## PtNi4(110) slab (space group No. 87), 4.0 Å thick film
hybrid DFT (HSE06) results
total magnetic moment per atom: 0.85 μB/atom

## MoSn4S10 (space group No. 12)
DFT (r2SCAN) results
total magnetic moment per atom: 0.13 μB/atom

## YMn2PN(100) slab (space group No. 63), 5.4 Å thick film
r2SCAN+rVV10 results
total magnetic moment per atom: 1.25 μB/atom

## Mn3FePt2Al6 (space group No. 107)
DFT-PBEsol results
total magnetic moment per atom: 0.39 μB/atom